First-principles data

r2SCAN shifted to the HSE06 gap gives Li2HgHfF8 [I-4] an onset of direct absorption at 1 per μm of 6.38 eV, a calculated onset above band gap of 0.31 eV, an onset of direct absorption at 10 per μm of 6.98 eV, a direct absorption at 589 nm of 0.00 per μm and an efficiency of an ideal solar cell 0.5 μm thick by direct absorption of 0.0 %.

r2SCAN+U shifted to the HSE06 gap predicts that BaCoTeO6 [C2] has an onset of direct absorption at 1 per μm of 3.16 eV, a calculated onset above band gap of 0.02 eV, an onset of direct absorption at 10 per μm of 3.49 eV, a direct absorption at 589 nm of 0.00 per μm and an efficiency of an ideal solar cell 0.5 μm thick by direct absorption of 3.0 %.

r2SCAN+U+rVV10 shifted to the HSE06 gap predicts that CsKMn2Cl6 [C2/c] has an onset of direct absorption at 1 per μm of 5.69 eV, a calculated onset above band gap of 0.09 eV, an onset of direct absorption at 10 per μm of 6.02 eV, a direct absorption at 589 nm of 0.00 per μm and an efficiency of an ideal solar cell 0.5 μm thick by direct absorption of 0.0 %.

r2SCAN shifted to the HSE06 gap predicts that Sm$_2$GeB$_2$O$_8$ [Pbcn, orthorhombic] (remark: 4f levels left out) has an onset of direct absorption at 1 per μm of 6.97 eV, a calculated onset above band gap of 0.31 eV, an onset of direct absorption at 10 per μm of 7.47 eV, a direct absorption at 589 nm of 0.00 per μm and an efficiency of an ideal solar cell 0.5 μm thick by direct absorption of 0.0 %.

r2SCAN shifted to the HSE06 gap with spin–orbit coupling predicts that TlK$_3$Br$_4$ [I4/mmm, tetragonal] has an onset of direct absorption at 1 per μm of 3.39 eV, a calculated onset above band gap of 0.00 eV, an onset of direct absorption at 10 per μm of 4.20 eV, a direct absorption at 589 nm of 0.00 per μm and an efficiency of an ideal solar cell 0.5 μm thick by direct absorption of 1.8 %.

r2SCAN+U shifted to the HSE06 gap gives ZnFeTiP$_3$O$_{12}$ [R3c, rhombohedral] an onset of direct absorption at 1 per μm of 4.34 eV, a calculated onset above band gap of 0.19 eV, an onset of direct absorption at 10 per μm of 4.42 eV, a direct absorption at 589 nm of 0.00 per μm and an efficiency of an ideal solar cell 0.5 μm thick by direct absorption of 0.0 %.

r2SCAN shifted to the HSE06 gap predicts that Li2ZrF6 [P-31m] has an onset of direct absorption at 1 per μm of 9.13 eV, a calculated onset above band gap of 0.09 eV, an onset of direct absorption at 10 per μm of 9.17 eV, a direct absorption at 589 nm of 0.00 per μm and an efficiency of an ideal solar cell 0.5 μm thick by direct absorption of 0.0 %.

r2SCAN+rVV10 shifted to the HSE06 gap predicts that Rb3BrCl2 [Immm] has an onset of direct absorption at 1 per μm of 5.90 eV, a calculated onset above band gap of 0.06 eV, an onset of direct absorption at 10 per μm of 6.79 eV, a direct absorption at 589 nm of 0.00 per μm and an efficiency of an ideal solar cell 0.5 μm thick by direct absorption of 0.0 %.

r2SCAN shifted to the HSE06 gap predicts that descloizite (lead zinc vanadate hydroxide) has an onset of direct absorption at 1 per μm of 4.14 eV, a calculated onset above band gap of 0.02 eV, an onset of direct absorption at 10 per μm of 4.29 eV, a direct absorption at 589 nm of 0.00 per μm and an efficiency of an ideal solar cell 0.5 μm thick by direct absorption of 0.0 %.

r2SCAN shifted to the HSE06 gap gives AlGaBaO$_4$ [C2, monoclinic] an onset of direct absorption at 1 per μm of 5.49 eV, a calculated onset above band gap of 0.14 eV, an onset of direct absorption at 10 per μm of 6.19 eV, a direct absorption at 589 nm of 0.00 per μm and an efficiency of an ideal solar cell 0.5 μm thick by direct absorption of 0.0 %.

r2SCAN shifted to the HSE06 gap gives NpPO$_4$F [C2/m, monoclinic] an onset of direct absorption at 1 per μm of 3.73 eV, a calculated onset above band gap of 0.03 eV, an onset of direct absorption at 10 per μm of 5.53 eV, a direct absorption at 589 nm of 0.00 per μm and an efficiency of an ideal solar cell 0.5 μm thick by direct absorption of 0.4 %.

r2SCAN+U shifted to the HSE06 gap gives ScCo$_2$KF$_8$ [C2/m, monoclinic] an onset of direct absorption at 1 per μm of 5.38 eV, a calculated onset above band gap of 0.05 eV, an onset of direct absorption at 10 per μm of 7.11 eV, a direct absorption at 589 nm of 0.00 per μm and an efficiency of an ideal solar cell 0.5 μm thick by direct absorption of 0.0 %.

r2SCAN shifted to the HSE06 gap predicts that BiHo$_2$Na$_3$O$_6$ [C2/m, monoclinic] (remark: 4f levels left out) has an onset of direct absorption at 1 per μm of 4.46 eV, a calculated onset above band gap of 0.05 eV, an onset of direct absorption at 10 per μm of 4.48 eV, a direct absorption at 589 nm of 0.00 per μm and an efficiency of an ideal solar cell 0.5 μm thick by direct absorption of 0.0 %.

r2SCAN shifted to the HSE06 gap predicts that GdGaF6 [R-3] has an onset of direct absorption at 1 per μm of 9.20 eV, a calculated onset above band gap of 0.25 eV, an onset of direct absorption at 10 per μm of 10.29 eV, a direct absorption at 589 nm of 0.00 per μm and an efficiency of an ideal solar cell 0.5 μm thick by direct absorption of 0.0 %.

r2SCAN shifted to the HSE06 gap predicts that Y$_5$O$_{10}$Te$_2$Cl$_3$ [C2/m, monoclinic] has an onset of direct absorption at 1 per μm of 4.96 eV, a calculated onset above band gap of 0.02 eV, an onset of direct absorption at 10 per μm of 5.47 eV, a direct absorption at 589 nm of 0.00 per μm and an efficiency of an ideal solar cell 0.5 μm thick by direct absorption of 0.0 %.

r2SCAN+rVV10 shifted to the HSE06 gap predicts that InErCaCl$_6$ [P-31c, trigonal] (remark: 4f levels left out) has an onset of direct absorption at 1 per μm of 4.74 eV, a calculated onset above band gap of 0.20 eV, an onset of direct absorption at 10 per μm of 4.84 eV, a direct absorption at 589 nm of 0.00 per μm and an efficiency of an ideal solar cell 0.5 μm thick by direct absorption of 0.0 %.

r2SCAN shifted to the HSE06 gap predicts that Ba$_2$Sb$_2$O$_5$ [Pnma, orthorhombic] has an onset of direct absorption at 1 per μm of 3.56 eV, a calculated onset above band gap of 0.18 eV, an onset of direct absorption at 10 per μm of 3.63 eV, a direct absorption at 589 nm of 0.00 per μm and an efficiency of an ideal solar cell 0.5 μm thick by direct absorption of 1.1 %.

r2SCAN shifted to the HSE06 gap with spin–orbit coupling predicts that LuBi3O4Cl4 [Amm2] has an onset of direct absorption at 1 per μm of 3.83 eV, a calculated onset above band gap of 0.44 eV, an onset of direct absorption at 10 per μm of 4.37 eV, a direct absorption at 589 nm of 0.00 per μm and an efficiency of an ideal solar cell 0.5 μm thick by direct absorption of 0.3 %.

r2SCAN+U+rVV10 shifted to the HSE06 gap gives MnCaNaBr$_5$ [C2/c, monoclinic] an onset of direct absorption at 1 per μm of 5.10 eV, a calculated onset above band gap of 0.13 eV, an onset of direct absorption at 10 per μm of 5.54 eV, a direct absorption at 589 nm of 0.00 per μm and an efficiency of an ideal solar cell 0.5 μm thick by direct absorption of 0.0 %.

r2SCAN shifted to the HSE06 gap gives BaZn(CO3)F2 [P63/m] an onset of direct absorption at 1 per μm of 7.75 eV, a calculated onset above band gap of 0.60 eV, an onset of direct absorption at 10 per μm of 8.71 eV, a direct absorption at 589 nm of 0.00 per μm and an efficiency of an ideal solar cell 0.5 μm thick by direct absorption of 0.0 %.

r2SCAN+rVV10 shifted to the HSE06 gap predicts that AlPS4 [P21/c] has an onset of direct absorption at 1 per μm of 3.98 eV, a calculated onset above band gap of 0.55 eV, an onset of direct absorption at 10 per μm of 4.50 eV, a direct absorption at 589 nm of 0.00 per μm and an efficiency of an ideal solar cell 0.5 μm thick by direct absorption of 0.1 %.

r2SCAN shifted to the HSE06 gap predicts that Tb$_2$O$_2$Se (terbium oxyselenide) [P-3m1, trigonal] (remark: 4f levels left out) has an onset of direct absorption at 1 per μm of 4.12 eV, a calculated onset above band gap of 0.99 eV, an onset of direct absorption at 10 per μm of 4.81 eV, a direct absorption at 589 nm of 0.00 per μm and an efficiency of an ideal solar cell 0.5 μm thick by direct absorption of 0.1 %.

r2SCAN+rVV10 shifted to the HSE06 gap predicts that C$_4$H$_6$FN$_3$Zn [I-42d, tetragonal] has an onset of direct absorption at 1 per μm of 6.39 eV, a calculated onset above band gap of 0.09 eV, an onset of direct absorption at 10 per μm of 6.53 eV, a direct absorption at 589 nm of 0.00 per μm and an efficiency of an ideal solar cell 0.5 μm thick by direct absorption of 0.0 %.

r2SCAN+rVV10 shifted to the HSE06 gap gives K2LiAsBr6 [R-3] an onset of direct absorption at 1 per μm of 3.56 eV, a calculated onset above band gap of 0.27 eV, an onset of direct absorption at 10 per μm of 3.65 eV, a direct absorption at 589 nm of 0.00 per μm and an efficiency of an ideal solar cell 0.5 μm thick by direct absorption of 0.9 %.

r2SCAN+rVV10 shifted to the HSE06 gap gives NaGa(NH2)4 [P21/c] an onset of direct absorption at 1 per μm of 4.58 eV, a calculated onset above band gap of 0.07 eV, an onset of direct absorption at 10 per μm of 5.85 eV, a direct absorption at 589 nm of 0.00 per μm and an efficiency of an ideal solar cell 0.5 μm thick by direct absorption of 0.0 %.

r2SCAN+rVV10 shifted to the HSE06 gap gives C$_{12}$H$_8$Cl$_2$N$_4$Ni [Fdd2, orthorhombic] an onset of direct absorption at 1 per μm of 3.92 eV, a calculated onset above band gap of 0.52 eV, an onset of direct absorption at 10 per μm of 4.85 eV, a direct absorption at 589 nm of 0.00 per μm and an efficiency of an ideal solar cell 0.5 μm thick by direct absorption of 0.2 %.

r2SCAN+rVV10 shifted to the HSE06 gap predicts that C$_{28}$H$_{24}$N$_8$O$_{10}$Zn [P-1, triclinic] has an onset of direct absorption at 1 per μm of 2.97 eV, a calculated onset above band gap of 0.03 eV, an onset of direct absorption at 10 per μm of 3.76 eV, a direct absorption at 589 nm of 0.00 per μm and an efficiency of an ideal solar cell 0.5 μm thick by direct absorption of 3.0 %.

r2SCAN+rVV10 shifted to the HSE06 gap gives Cs3Dy2YS6 [C2/m] (remark: 4f levels left out) an onset of direct absorption at 1 per μm of 3.61 eV, a calculated onset above band gap of 0.59 eV, an onset of direct absorption at 10 per μm of 3.76 eV, a direct absorption at 589 nm of 0.00 per μm and an efficiency of an ideal solar cell 0.5 μm thick by direct absorption of 0.7 %.

r2SCAN+rVV10 shifted to the HSE06 gap predicts that Cs3K2InCl6 [C2/m] has an onset of direct absorption at 1 per μm of 4.30 eV, a calculated onset above band gap of 0.20 eV, an onset of direct absorption at 10 per μm of 4.65 eV, a direct absorption at 589 nm of 0.00 per μm and an efficiency of an ideal solar cell 0.5 μm thick by direct absorption of 0.0 %.

r2SCAN+rVV10 shifted to the HSE06 gap predicts that C$_9$H$_{10}$EuNO$_{12}$ [P-1, triclinic] has an onset of direct absorption at 1 per μm of 2.95 eV, a calculated onset above band gap of 0.01 eV, an onset of direct absorption at 10 per μm of 6.07 eV, a direct absorption at 589 nm of 0.00 per μm and an efficiency of an ideal solar cell 0.5 μm thick by direct absorption of 4.8 %.

r2SCAN shifted to the HSE06 gap predicts that Na$_5$AuO$_5$C [Pmm2, orthorhombic] has an onset of direct absorption at 1 per μm of 3.48 eV, a calculated onset above band gap of 0.34 eV, an onset of direct absorption at 10 per μm of 5.15 eV, a direct absorption at 589 nm of 0.00 per μm and an efficiency of an ideal solar cell 0.5 μm thick by direct absorption of 1.3 %.

r2SCAN shifted to the HSE06 gap gives In$_2$CaF$_6$ [C2/c, monoclinic] an onset of direct absorption at 1 per μm of 4.12 eV, a calculated onset above band gap of 0.09 eV, an onset of direct absorption at 10 per μm of 4.15 eV, a direct absorption at 589 nm of 0.00 per μm and an efficiency of an ideal solar cell 0.5 μm thick by direct absorption of 0.0 %.